Computed values

r²SCAN+rVV10 predicts that a free-standing (010) slab of monoclinic (P21/c) HfO2 with 6 cation layers (26 Å² surface cell, 4 H2O added to each of the top and bottom faces) (remark: not checked against measurements) has a mean bond length of surface oxygen with 3 cation neighbours of 2.09 Å, a mean Bader charge of 3-coordinate oxygen at the surface of -1.30 e, an average M–OH bond length for surface OH coordinated to 1 cation of 2.06 Å, a mean net Bader charge of OH attached to 1 cation at the surface of -0.67 e, an average M–OH bond length for surface OH coordinated to 2 cations of 2.13 Å and a mean Bader charge of surface μ_2-OH of -0.67 e. r²SCAN+rVV10 predicts that a vacuum-separated Hf0.5Zr0.5O2 (101) slab containing 2 cation planes and constructed from the tetragonal structure (space group P42/nmc) (indexed using lattice parameters 3.6, 3.6 and 5.2 Å, alternating planes of hafnium and zirconium, uptake of 4 H2O per 45 Å² cell on each face) (remark: not checked against measurements) has a mean bond length of surface oxygen with 3 cation neighbours of 2.10 Å, a mean Bader charge of 3-coordinate oxygen at the surface of -1.29 e, a mean bond length of surface oxygen with 4 cation neighbours of 2.25 Å, a mean Bader charge of 4-coordinate oxygen at the surface of -1.34 e, an average M–OH bond length for surface OH coordinated to 1 cation of 2.10 Å and a mean net Bader charge of OH attached to 1 cation at the surface of -0.69 e. r²SCAN+rVV10 gives a vacuum-separated ZrO2 (100) slab containing 8 cation planes and constructed from the tetragonal structure (space group P42/nmc) (indices for (a, b, c) = (3.6, 3.6, 5.2) Å, 4 H2O(ads) per 37 Å² on each side) (remark: not checked against measurements) a mean bond length of surface oxygen with 3 cation neighbours of 2.09 Å, a mean Bader charge of 3-coordinate oxygen at the surface of -1.30 e, an average M–OH bond length for surface OH coordinated to 1 cation of 2.06 Å, a mean net Bader charge of OH attached to 1 cation at the surface of -0.68 e, an average M–OH bond length for surface OH coordinated to 3 cations of 2.32 Å and a mean Bader charge of surface μ_3-OH of -0.71 e.